DFT results

Calculations on the gas-phase reaction ZrCl4 + HF → ZrFCl3 + HCl with PBE0-D3(BJ) (remark: not checked against measurements) yield an enthalpy of reaction at 298 K of -18.1 kJ mol⁻¹ and a ΔS(298 K, 1 bar) for the reaction of 15 J/(mol K).

With CCSD(T)//PBE0-D3(BJ), we obtain for the gas-phase reaction Si2H6 → 2 SiH3 (remark: not checked against measurements) an enthalpy of reaction at 298 K of 317.1 kJ mol⁻¹.

Calculations on the gas-phase reaction BH3 → BH2 + H with rev-vdW-DF2//PBE0-D3(BJ) (remark: not checked against measurements) yield an enthalpy of reaction at 298 K of 434.8 kJ mol⁻¹.

Calculations on the gas-phase reaction WOI4 → WOI3 + I with r²SCAN-D4//PBE0-D3(BJ) (remark: not checked against measurements) yield an enthalpy of reaction at 298 K of 129.7 kJ mol⁻¹.

Calculations on the gas-phase reaction WO2I2 → WOI2 + O with ωB97M-V//PBE0-D3(BJ) (remark: not checked against measurements; unsure, as CCSD(T) disagrees) yield an enthalpy of reaction at 298 K of 645.6 kJ mol⁻¹.

With ωB97M-V//PBE0-D3(BJ), we obtain for the gas-phase reaction Sn(OiPr)4 → Sn(OH)(OiPr)3 + propene (remark: not checked against measurements) an enthalpy of reaction at 298 K of 65.5 kJ mol⁻¹, a Δ$_r$G (298 K, 1 bar) of 4 kJ mol⁻¹, a Δ$_r$G (500 K, 1 bar) of -41 kJ mol⁻¹ and a Δ$_r$G (700 K, 1 bar) of -85 kJ mol⁻¹.

With ωB97M-V//PBE0-D3(BJ), we obtain for the gas-phase reaction cod → cyclo[CCH2CH2CHCHCH2CH2CH] + H (cod: 1,5-cyclooctadiene) (remark: not checked against measurements) an enthalpy of reaction at 298 K of 436.2 kJ mol⁻¹.

With r²SCAN-D4//PBE0-D3(BJ), we obtain for the gas-phase reaction SbH2Br → SbH + HBr (remark: not checked against measurements) an enthalpy of reaction at 298 K of 161.6 kJ mol⁻¹.